According to PBE+D3(BJ), BiSbCl8 (space group Immm) (remark: doubtful: the cells may differ in a second way, such as a distortion that only some of them made, so their differences needn't come from the stated change) has a mean distance from Bi to its 6 nearest neighbours of 2.737 Å.

At the DFT (PBE) level, RuOs3 (space group Imm2) shows a density of states within about 0.4 eV of the Fermi level of 0.678 states/eV per atom, a Drude plasma energy (mean over directions) of 7.949 eV, a resistivity times mean free path, ρλ (mean over directions) of 5.737 10⁻¹⁶ Ω m² and an energy of mixing from Os and Ru in the P63/mmc structure of -6.933 meV/atom.

According to DFT (PBE), the Ga2AlAsSb2(100) surface (space group Imm2) (6.4 Å film) has an electron affinity of 4.65 eV.

At the SevenNet-l3i5 (machine-learned potential) level, Ga4As3P (space group P-43m) shows a highest zone-centre vibration of the computed cell of 318.7 cm⁻¹ and an energy of mixing from GaAs and GaP in the F-43m structure of -0.985 meV/atom.